Computed values

| compound | space group | system | functional | remark | result |
|---|---|---|---|---|---|
| quartz (silica) | P3₂21 | Ge substituting for Si paired with a Na interstitial, net spin 1 μB at charge 0 and 0 μB at charge -1, in a metastable form at charge 0 | DFT (r2SCAN) | it has rearranged away from the named sites; one charge is never the lowest (negative U); such values missed their lab check | emission FWHM at 0 K for electron capture in charge state 0 0.64 eV; PL band width W(0 K) for hole capture by the -1 state 0.60 eV |
| monoclinic ZrO2 | P21/c | interstitial C, net spin 1 μB at charge -1 and 0 μB at charge -2, in a metastable form at charge -1 | hybrid DFT (HSE06) | one charge is never the lowest (negative U); the host also self-traps holes; such values missed their lab check | PL band width W(0 K) for hole capture by the -2 state 0.54 eV |
| gallium arsenide | - | Ga on the As site paired with an As monovacancy, net spin 1 μB at charge -2 and 0 μB at charge -3, in a metastable form at charge -2 | HISS | one charge is never the lowest (negative U); the same atoms are lower as another defect; such values missed their lab check | emission FWHM at 0 K for electron capture in charge state -2 0.17 eV; PL band width W(0 K) for hole capture by the -3 state 0.12 eV |
| 4H-silicon carbide | - | P substituting for Si paired with a C monovacancy, on the hexagonal site of Si and the quasi-cubic site of C, net spin 1 μB at charge 0 and 0 μB at charge -1 | DFT (r2SCAN) | such values missed their lab check | PL band width W(0 K) for hole capture by the -1 state 0.35 eV |
| wurtzite GaN | P63mc | Fe on Ga's site next to Sn on Ga's site, net spin 5 μB at charge +1 and 4 μB at charge 0, in a metastable form at charge 0 | HISS | such values missed their lab check | emission FWHM at 0 K for electron capture in charge state +1 0.49 eV; PL band width W(0 K) for hole capture by the 0 state 0.50 eV |
| aluminum nitride | - | Ir substituting for Al, net spin 2 μB at charge -2 and 1 μB at charge -3, in a metastable form at charge -3 | HISS | such values missed their lab check | PL band width W(0 K) for hole capture by the -3 state 0.45 eV |
| alpha-alumina | - | As substituting for Al, net spin 1 μB at charge -1 and 0 μB at charge -2 | DD-r2SCAN | such values missed their lab check | emission FWHM at 0 K for electron capture in charge state -1 0.65 eV; PL band width W(0 K) for hole capture by the -2 state 0.69 eV |
| bromellite (beryllium oxide) | - | Be monovacancy, net spin 2 μB at charge 0 and 1 μB at charge -1 | DD-r2SCAN | such values missed their lab check | emission FWHM at 0 K for electron capture in charge state 0 0.85 eV; PL band width W(0 K) for hole capture by the -1 state 0.81 eV |
| beta-Ga2O3 | C2/m | Sn on Ga's site next to a vacancy of O, on the Ga site with 6 O neighbours at a mean 2.00 Å and the O site with 4 Ga neighbours at a mean 2.01 Å, net spin 1 μB at charge +2 and 0 μB at charge +1, in a metastable form at charge +2 and +1 | DD-r2SCAN | one charge is never the lowest (negative U); the pair isn't bound at some charges; such values missed their lab check | emission FWHM at 0 K for electron capture in charge state +2 0.47 eV |
| ordered Hf₀.₅Zr₀.₅O₂ | Pc | Sc substituting for Hf paired with an O monovacancy, on the O site with 2 Hf + 1 Zr neighbours at a mean 2.11 Å, net spin 1 μB at charge +2 and 0 μB at charge +1 | HISS | such values missed their lab check | emission FWHM at 0 K for electron capture in charge state +2 0.59 eV |
| m-hafnium oxide | - | Mg substituting for Hf paired with Ti substituting for Hf, net spin 0 μB at charge 0 and 1 μB at charge -1, in a metastable form at charge -1 | HISS | one charge is never the lowest (negative U); such values missed their lab check | emission FWHM at 0 K for electron capture in charge state 0 0.65 eV |
| β-silicon nitride | P6₃/m | C substituting for Si paired with a N monovacancy, on the N site with 3 Si neighbours at a mean 1.74 Å, net spin 1 μB at charge 0 and 0 μB at charge -1, in a metastable form at charge 0 | DFT (r2SCAN) | such values missed their lab check | emission FWHM at 0 K for electron capture in charge state 0 0.61 eV; PL band width W(0 K) for hole capture by the -1 state 0.72 eV |
| c-boron nitride | - | H interstitial, net spin 1 μB at charge 0 and 0 μB at charge -1, in a metastable form at charge -1 | HISS | such values missed their lab check | PL band width W(0 K) for hole capture by the -1 state 0.85 eV |
| Si2N2O | Cmc21 | Cr on Si's site, net spin 3 μB at charge -3 and 4 μB at charge -4 | hybrid DFT (HSE06) | one charge is never the lowest (negative U); the same atoms are lower as another defect; the spin is unsure; an unsure charge correction; such values missed their lab check | PL band width W(0 K) for hole capture by the -4 state 0.56 eV |
| C | Fd-3m | As on C's site next to interstitial H, net spin 1 μB at charge +1 and 0 μB at charge 0, in a metastable form at charge +1 | DD-r2SCAN | the pair isn't bound at some charges; such values missed their lab check | emission FWHM at 0 K for electron capture in charge state +1 0.43 eV; PL band width W(0 K) for hole capture by the 0 state 0.37 eV |
| silicon | - | substitutional Sb paired with the Si self-interstitial, net spin 0 μB at charge +1 and 1 μB at charge 0, in a metastable form at charge +1 and 0 | HISS | such values missed their lab check | emission FWHM at 0 K for electron capture in charge state +1 0.09 eV; PL band width W(0 K) for hole capture by the 0 state 0.10 eV |